Computed values

Sn₂SbVO₆ (Amm2), on the lattice of Sn2SbNbO6 | HSE06 hybrid DFT | calculated band gap 1.97 eV
Ta₇WCN₅ (Amm2) | SevenNet-l3i5 (machine-learned potential) | lowest optical phonon at the zone centre (negative if imaginary) 78.23 cm⁻¹
ordered ZrSe₁.₅Te₀.₅ (P3m1) | optB88-vdW (remark: doubtful: it includes the strain energy of another functional's geometry) | energy of formation -1.13 eV/atom
Cd6S3Se2Te (Cm), +1% uniaxial strain along [100], other dimensions held | Stillinger-Weber (force field) | energy relative to the unstrained cell 0.877 meV/atom | uniaxial stress, positive in tension 0.996 GPa